With r2SCAN on HSE06 geometries, we obtain for Sc on Al's site next to interstitial N in wurtzite AlN (space group P63mc) (charge +1, spin 1, about Cs symmetry, nucleus: Al with 4 N at 1.86 to 1.94 Å, 4.41 Å from the atom with the most spin) (remark: the isotropic part lacks core polarization) an isotropic hyperfine parameter a for ²⁷Al of 3.35 MHz and a b(²⁷Al) = (A∥ − A_iso)/2 of 0.55 MHz.